Simulation summary

* Mn3Si (Fm-3m), -3.6% uniaxial strain along [001], other dimensions held: PET-OMat-S (machine-learned potential) E$_{strained}$ − E$_{unstrained}$ 16.56 meV atom⁻¹, uniaxial stress (tension positive) -14.00 GPa
* FrCsAgScCl6 (F-43m): GGA-PBEsol orientationally averaged effective hole mass (harmonic average) 0.847 m₀, modulus of rigidity (Hill average) 11.44 GPa, Young's modulus (Voigt–Reuss–Hill average) 30.68 GPa, c$_{11}$ 46.36 GPa, c$_{12}$ 25.07 GPa
* RbCa$_2$Cl$_5$ (Immm): DD-r2SCANH+SOC calculated direct band gap 8.070 eV
* Sr$_2$Bi$_2$O$_2$S$_3$ (C2/m): r²SCAN low-frequency dielectric constant 50
* In$_3$GaAs$_2$NSb (Cm): SevenNet-0 (machine-learned potential) (remark: doubtful: the cell and its end members may not have kept one structure) energy of mixing ΔE$_{mix}$ (reference states: In$_3$GaAs$_3$Sb and In$_3$GaN$_3$Sb, both in space group Cm) 116.6 meV atom⁻¹
* TlClBr2 (P1): rVV10 (remark: without LO-TO splitting) highest optical phonon frequency at Γ 205 cm⁻¹
* Li2RaGeSe4 (I-42m), -1.6% biaxial strain in the (001) plane: GGA-PBEsol (remark: without LO-TO splitting) highest optical phonon frequency at Γ 319 cm⁻¹
* HfMgAl$_2$ (P4/mmm): HSE calculated energy band gap 0.0 eV
* MgBr2 (I-42d): r²SCAN calculated energy band gap 5.0 eV; vs lab value: MgBr2 (P-3m1): band gap 8.2 eV
* KIrS$_2$ (R3m): r²SCAN orientationally averaged effective hole mass (harmonic average) 0.997 m₀
* ZrAgIn (F$\bar{4}$3m): GGA-PBEsol lowest zone-centre optic mode frequency (negative when imaginary) 155.2 cm⁻¹
* MgCd$_2$ZnSe$_4$ (Amm2): PET-OMat-S (machine-learned potential) compression modulus 46 GPa
* Cs$_2$SnH$_6$ (P$\bar{3}$m1): GGA-PBEsol lowest zone-centre optic mode frequency (negative when imaginary) 58.69 cm⁻¹
* SrGeF$_6$ (Fm$\bar{3}$m): SevenNet-0 (machine-learned potential) modulus of rigidity (Hill average) 20.03 GPa, Young's modulus (Voigt–Reuss–Hill average) 53.15 GPa, c$_{11}$ 129.7 GPa, c$_{12}$ 11.82 GPa, c$_{44}$ 7.73 GPa, Poisson's ratio (Hill) 0.327
* trigonal HfZrTiS6 (P3m1): r2SCAN+D3(BJ) formation energy -1.8 eV/atom
* EuGe2-type BaSi$_2$, 0.5 GPa: r²SCAN relative change in volume ΔV/V$_0$ -0.929 %